r2SCAN on HSE06 geometries run on β-trisilicon tetranitride, complex formed by a Si-on-N antisite defect and Al at the Si position, charge +1, spin 1/2, on the N site with 3 Si at a mean 1.73 Å, about C1 symmetry, nucleus: Si with 1 N at 1.92 Å, 2 Si at 2.21 Å and 1 Al at 2.49 Å, part of the defect and with the most spin (remark: this charge is never the stable one; the isotropic part lacks core polarization) finished: isotropic ²⁹Si hyperfine coupling a = -288 MHz, axial ²⁹Si hyperfine coupling b (A∥ = a + 2b) = -72.4 MHz
HSE06 run on 4H-SiC (P63mc), Ga on Si's site next to S on C's site, 4H polytype, charge 0, spin 1/2, on the hexagonal site of C and the hexagonal site of Si, about C1 symmetry, nucleus: Si with 3 C at 1.83 to 1.84 Å and 1 S at 2.19 Å, with the most spin (remark: may not be the lowest state of this charge; the cell is far too small for this state; sensitive to the k-mesh; the isotropic part lacks core polarization) finished: isotropic ²⁹Si hyperfine coupling a = -26.0 MHz, axial ²⁹Si hyperfine coupling b (A∥ = a + 2b) = -13.5 MHz
HSE06 run on quartz (silicon dioxide) (P3₂21), complex formed by S at the O position and Hf at the Si position, charge -1, spin 1/2, about C1 symmetry, nucleus: Si with 3 O at 1.64 to 1.66 Å and 1 S at 2.06 Å, 3.03 Å from the atom with the most spin (remark: this charge is never the stable one; the isotropic part lacks core polarization) finished: isotropic ²⁹Si hyperfine coupling a = -34.3 MHz, axial ²⁹Si hyperfine coupling b (A∥ = a + 2b) = -13.2 MHz
HSE06 run on diamond cubic elemental silicon (Fd3̄m), Cu interstitial, charge 0, spin 1/2, about Td symmetry, nucleus: Si with 4 Si at 2.36 Å, 7.09 Å from the atom with the most spin, mean of 12 alike (remark: probably depends on the cell's size; the isotropic part lacks core polarization) finished: isotropic ²⁹Si hyperfine coupling a = -2.16 MHz, axial ²⁹Si hyperfine coupling b (A∥ = a + 2b) = -0.21 MHz
DD-PBE0 on HSE06 geometries run on zirconium orthosilicate (I4₁/amd), complex formed by Y at the Zr position and La at the Zr position, charge 0, spin 1, about C1 symmetry, nucleus: Si with 4 O at 1.60 to 1.62 Å, 6.5 Å from the atom with the most spin (remark: the defect's images may have set the spin's place; the isotropic part lacks core polarization) finished: isotropic ²⁹Si hyperfine coupling a = 16.0 MHz, axial ²⁹Si hyperfine coupling b (A∥ = a + 2b) = -0.18 MHz
r2SCAN on HSE06 geometries run on disilicon dinitride oxide (Cmc2₁), Bi at the Si position, charge 0, spin 1/2, about C1 symmetry, nucleus: Si with 1 O at 1.63 Å and 3 N at 1.72 to 1.73 Å, 1.63 Å from the atom with the most spin (remark: the isotropic part lacks core polarization) finished: isotropic ²⁹Si hyperfine coupling a = 15.1 MHz, axial ²⁹Si hyperfine coupling b (A∥ = a + 2b) = -0.87 MHz
PBEsol on HSE06 geometries run on zinc-blende SiGe (F-43m), Sn on Ge's site next to a vacancy of Si, an ordered alloy, charge +1, spin 1/2, about Cs symmetry, nucleus: Si with 4 Ge at 2.39 to 2.42 Å, 6.01 Å from the atom with the most spin, mean of 2 alike (remark: sensitive to the k-mesh; the isotropic part lacks core polarization) finished: isotropic ²⁹Si hyperfine coupling a = -3.15 MHz, axial ²⁹Si hyperfine coupling b (A∥ = a + 2b) = -2.80 MHz
PBEsol on HSE06 geometries run on cubic Y2O3 (Ia-3), Si on Y's site next to a vacancy of Y, charge -1, spin 1/2, on the Y site with 6 O at a mean 2.28 Å and the Y site with 6 O at a mean 2.28 Å, about C1 symmetry, nucleus: Si with 4 O at 1.65 to 1.69 Å, part of the defect, 3.04 Å from the atom with the most spin (remark: this charge is never the stable one; the isotropic part lacks core polarization) finished: isotropic ²⁹Si hyperfine coupling a = 4.48 MHz, axial ²⁹Si hyperfine coupling b (A∥ = a + 2b) = -0.48 MHz